First-principles data

Formula  Case  Functional  Remark  Result
Rh (fcc) sigma-7 (321)[1̄11] symmetric tilt grain boundary with O solute  substituting for Rh 0.7 Å from the boundary plane, one solute atom per 0.81 nm²  r2SCAN  this method missed its lab check  energy of the segregated solute minus that of the solute on an interstitial site in bulk Rh -0.89 eV
B at the coincidence interface of Rh(111) with N-terminated TiN(111)  one solute atom per 1.00 nm², matched at 16:13 surface cells, rotated by 13.9°, TiN strained by -0.4% and -0.4%  RPBE  not checked against measurements; an idealized interface, with no sites tried inside the TiN  solute trapping energy at the most stable trap site relative to an interstitial site in bulk Rh, negative if trapped -0.17 eV
N segregant at the coincidence interface between Rh(111) and β-Si₃N₄(0001)  substituting for Rh 0.4 Å from the interface plane, one solute atom per 1.56 nm², matched at 25:3 surface cells, rotated by 30°, Si3N4 strained by 2% and 2%  r2SCAN  not checked against measurements; an idealized interface, with no sites tried inside the Si3N4; the solute relaxes over 1 Å off that site  energy of the segregated solute minus that of the solute on an interstitial site in bulk Rh -0.87 eV
C segregant at the N-terminated Rh(111)/WC-type TaN(0001) coincidence interface  most stable interstitial site, one solute atom per 1.00 nm², matched at 16:13 surface cells, rotated by 13.9°, TaN strained by 1.5% and 1.5%  r2SCAN  not checked against measurements; an idealized interface, with no sites tried inside the TaN  energy of the segregated solute minus that of the solute on an interstitial site in bulk Rh -0.16 eV